Calculated properties

| Crystal | System | Functional | Remark | Electron-impact ionization rate coefficient (Maxwellian electrons, kT = 2 eV) [m³/s] | Electron-impact ionization rate coefficient (Maxwellian electrons, kT = 3 eV) [m³/s] | Electron-impact ionization rate coefficient (Maxwellian electrons, kT = 5 eV) [m³/s] | Electron-impact ionization rate coefficient (Maxwellian electrons, kT = 10 eV) [m³/s] |
|---|---|---|---|---|---|---|---|
| gaseous AsS | name: arsenic monosulfide | binary-encounter-Bethe (BEB) theory on Hartree-Fock orbitals with an ωB97M-V threshold | not checked against measurements | 5e-16 | 3.1e-15 | 1.6e-14 | 6.9e-14 |
| gaseous SiH3Me | name: methylsilane | binary-encounter-Bethe (BEB) theory on Hartree-Fock orbitals with an ωB97M-V threshold | not checked against measurements | 1.1e-16 | 1.1e-15 | 8.9e-15 | 5.1e-14 |
| gaseous AsOBr | name: bromooxoarsenic | binary-encounter-Bethe (BEB) theory on Hartree-Fock orbitals with an ωB97M-V threshold | not checked against measurements | 1.9e-16 | 1.7e-15 | 1.1e-14 | 6e-14 |
| gaseous ZrCl3(OCH2CF3) | name: trichloro(2,2,2-trifluoroethoxo)zirconium | binary-encounter-Bethe (BEB) theory on Hartree-Fock orbitals with an ωB97M-V threshold | not checked against measurements; Hartree-Fock's electronic state may differ from DFT's | 1.6e-16 | 1.9e-15 | 1.7e-14 | 1.1e-13 |
| gaseous SbEt3 | name: triethylantimony | binary-encounter-Bethe (BEB) theory on Hartree-Fock orbitals with an ωB97M-V threshold | not checked against measurements | 9e-16 | 5.8e-15 | 3.3e-14 | 1.6e-13 |
| gaseous Mo(OAc)3 | name: tris(acetato)molybdenum | binary-encounter-Bethe (BEB) theory on Hartree-Fock orbitals with an ωB97M-V threshold | not checked against measurements; Hartree-Fock's electronic state may differ from DFT's | 2.8e-16 | 2.6e-15 | 2e-14 | 1.3e-13 |
| gaseous SiH2Br | name: bromosilyl radical | binary-encounter-Bethe (BEB) theory on Hartree-Fock orbitals with an ωB97M-V threshold | not checked against measurements | 3.5e-16 | 2.5e-15 | 1.4e-14 | 6.7e-14 |
| gaseous GaMe(OSiH3) | name: methyl(siloxo)gallium | binary-encounter-Bethe (BEB) theory on Hartree-Fock orbitals with an ωB97M-V threshold | not checked against measurements | 3.8e-16 | 2.6e-15 | 1.5e-14 | 7.8e-14 |
| gaseous InMe2(SMe) | name: (methanethiolato)dimethylindium | binary-encounter-Bethe (BEB) theory on Hartree-Fock orbitals with an ωB97M-V threshold | not checked against measurements | 7.3e-16 | 4.9e-15 | 2.7e-14 | 1.3e-13 |
| gaseous IrMe(CO)3 | name: tricarbonyl(methyl)iridium | binary-encounter-Bethe (BEB) theory on Hartree-Fock orbitals with an ωB97M-V threshold | not checked against measurements; Hartree-Fock's electronic state may differ from DFT's | 4.7e-16 | 3.3e-15 | 2e-14 | 1e-13 |
| gaseous WCl5(NHMe2) | name: pentachloro(dimethylamine)tungsten | binary-encounter-Bethe (BEB) theory on Hartree-Fock orbitals with an ωB97M-V threshold | not checked against measurements; its ionization threshold is unsure; Hartree-Fock's electronic state may differ from DFT's | 4.4e-16 | 4.1e-15 | 3e-14 | 1.7e-13 |
| gaseous BCl2I | name: dichloroiodoborane | binary-encounter-Bethe (BEB) theory on Hartree-Fock orbitals with an ωB97M-V threshold | not checked against measurements | 3.6e-16 | 2.9e-15 | 1.9e-14 | 9.4e-14 |
| gaseous C2H5Br | name: bromoethane | binary-encounter-Bethe (BEB) theory on Hartree-Fock orbitals with an ωB97M-V threshold | not checked against measurements | 3e-16 | 2.3e-15 | 1.5e-14 | 7.2e-14 |
| gaseous RuBr2 | name: ruthenium dibromide | binary-encounter-Bethe (BEB) theory on Hartree-Fock orbitals with an ωB97M-V threshold | not checked against measurements; Hartree-Fock's electronic state may differ from DFT's | 3.9e-16 | 3.3e-15 | 2.1e-14 | 9.9e-14 |
| gaseous SiBr | name: bromosilylidyne radical | binary-encounter-Bethe (BEB) theory on Hartree-Fock orbitals with an ωB97M-V threshold | not checked against measurements | 7.7e-16 | 4.1e-15 | 1.9e-14 | 7.7e-14 |
| gaseous InMeF | name: fluoro(methyl)indium | binary-encounter-Bethe (BEB) theory on Hartree-Fock orbitals with an ωB97M-V threshold | not checked against measurements | 2.9e-16 | 1.8e-15 | 1e-14 | 5e-14 |
| gaseous BH3 | name: borane | binary-encounter-Bethe (BEB) theory on Hartree-Fock orbitals with an ωB97M-V threshold | not checked against measurements | 3.7e-17 | 4.5e-16 | 3.7e-15 | 2.2e-14 |
| gaseous FeF2(CO)3 | name: tricarbonyldifluoroiron | binary-encounter-Bethe (BEB) theory on Hartree-Fock orbitals with an ωB97M-V threshold | not checked against measurements; Hartree-Fock's electronic state may differ from DFT's | 5.5e-17 | 6.4e-16 | 6.4e-15 | 5e-14 |
| gaseous Si(OMe)3(OtBu) | name: (tert-butoxy)trimethoxysilane | binary-encounter-Bethe (BEB) theory on Hartree-Fock orbitals with an ωB97M-V threshold | not checked against measurements | 2.6e-16 | 2.8e-15 | 2.4e-14 | 1.5e-13 |
| gaseous Hf(MeCp)2Me(OMe) | name: methoxo(methyl)bis(methylcyclopentadienyl)hafnium | binary-encounter-Bethe (BEB) theory on Hartree-Fock orbitals with an ωB97M-V threshold | not checked against measurements; Hartree-Fock's electronic state may differ from DFT's | 1.4e-15 | 9.3e-15 | 5.4e-14 | 2.6e-13 |
| gaseous Fe(iPr-amd) | name: (N,N'-diisopropylacetamidinato)iron | binary-encounter-Bethe (BEB) theory on Hartree-Fock orbitals with an ωB97M-V threshold | not checked against measurements; Hartree-Fock's electronic state may differ from DFT's; a ground state's spin is unsure | 2e-15 | 9.1e-15 | 4.2e-14 | 1.9e-13 |
| gaseous SbFBr | name: bromofluoroantimony | binary-encounter-Bethe (BEB) theory on Hartree-Fock orbitals with an ωB97M-V threshold | not checked against measurements | 3.7e-16 | 2.6e-15 | 1.5e-14 | 6.9e-14 |
| gaseous CFClBrI | name: bromochlorofluoroiodomethane | binary-encounter-Bethe (BEB) theory on Hartree-Fock orbitals with an ωB97M-V threshold | not checked against measurements | 3.9e-16 | 3.2e-15 | 2.1e-14 | 1e-13 |
| gaseous Mo(CO)3(CNMe) | name: tricarbonyl(methyl isocyanide)molybdenum | binary-encounter-Bethe (BEB) theory on Hartree-Fock orbitals with an ωB97M-V threshold | not checked against measurements; Hartree-Fock's electronic state may differ from DFT's | 1.4e-15 | 6.9e-15 | 3.2e-14 | 1.4e-13 |
| gaseous InMe(SH) | name: methyl(sulfanyl)indium | binary-encounter-Bethe (BEB) theory on Hartree-Fock orbitals with an ωB97M-V threshold | not checked against measurements | 7.5e-16 | 4.4e-15 | 2.2e-14 | 9.5e-14 |
| gaseous ZnCl(acac) | name: (acetylacetonato)chlorozinc | binary-encounter-Bethe (BEB) theory on Hartree-Fock orbitals with an ωB97M-V threshold | not checked against measurements | 3.5e-16 | 2.9e-15 | 2e-14 | 1.1e-13 |
| gaseous GeHF2Cl | name: chlorodifluorogermane | binary-encounter-Bethe (BEB) theory on Hartree-Fock orbitals with an ωB97M-V threshold | not checked against measurements | 4.6e-17 | 6e-16 | 5.6e-15 | 3.9e-14 |
| gaseous COS | name: carbonyl sulfide | binary-encounter-Bethe (BEB) theory on Hartree-Fock orbitals with an ωB97M-V threshold | not checked against measurements | 1.2e-16 | 1e-15 | 7e-15 | 3.8e-14 |
| gaseous BI | name: boron monoiodide | binary-encounter-Bethe (BEB) theory on Hartree-Fock orbitals with an ωB97M-V threshold | not checked against measurements | 3.7e-16 | 2.7e-15 | 1.5e-14 | 6.6e-14 |
| gaseous NbMe4 | name: tetramethylniobium | binary-encounter-Bethe (BEB) theory on Hartree-Fock orbitals with an ωB97M-V threshold | not checked against measurements; Hartree-Fock's electronic state may differ from DFT's | 7.8e-16 | 4.7e-15 | 2.7e-14 | 1.3e-13 |
| gaseous InMe2(NEt2) | name: (diethylamido)dimethylindium | binary-encounter-Bethe (BEB) theory on Hartree-Fock orbitals with an ωB97M-V threshold | not checked against measurements | 8.9e-16 | 5.6e-15 | 3.2e-14 | 1.6e-13 |
| gaseous IrO2(OH)2 | name: dihydroxodioxoiridium | binary-encounter-Bethe (BEB) theory on Hartree-Fock orbitals with an ωB97M-V threshold | not checked against measurements; its ionization threshold is unsure; Hartree-Fock's electronic state may differ from DFT's | 8.7e-17 | 8.8e-16 | 7.4e-15 | 4.9e-14 |